1. amorphous In-Ga-Zn oxide (In:Ga:Zn = 2:1:1), O atom (neighbours Ga at 1.84 Å (which has 4 O), Zn at 2.00 Å (4 O), In at 2.27 Å (5 O), In at 2.29 Å (5 O); 2.46 Å from the defect) at an O vacancy (charge +1; the missing O was bonded to 3 In and 1 Ga; nearest metals In at 1.9 Å, In at 2.0 Å, Ga at 2.4 Å, In at 2.8 Å and Zn at 3.3 Å): HSE06 on r²SCAN geometries (remark: not checked against measurements; a learned potential made the glass; it may ionize in a larger cell; this form is never the stable one in HSE06) ¹⁷O isotropic hfcc -70.2 MHz, ¹⁷O hyperfine principal value (smallest in magnitude) -62.3 MHz, ¹⁷O hyperfine tensor eigenvalue of second-largest magnitude -62.5 MHz, principal ¹⁷O hyperfine coupling constant of largest magnitude -85.8 MHz
2. reaction Mo(N(CH3)2)4(NH)* → Mo(N(CH3)2)4* + NH* on Mo/N-terminated β-Mo2N(001): r²SCAN+rVV10//rev-vdW-DF2 (remark: the same calculation in rev-vdW-DF2 missed its lab check) Ea from the adsorbed reactant 1.20 eV
3. atomic Ni adsorbed on Al/Ni-terminated NiAl(110) precovered with 6.4 Al(CH3) per nm², A = 0.94 nm²: optB88-vdW//rev-vdW-DF2 (remark: the same calculation in rev-vdW-DF2 missed its lab check on clean surfaces) formation energy relative to the Ni bulk phase -0.54 eV, shift in adsorption energy vs. the clean surface (positive if weaker) -1.46 eV
4. loss of NH₂ from RhF₂(NH₂) to give RhF₂ in the gas phase: PBE0-D3(BJ)//ωB97X-D3(BJ) (remark: not checked against measurements; a ground state's spin is unsure) bond dissociation energy at 0 K 1.88 eV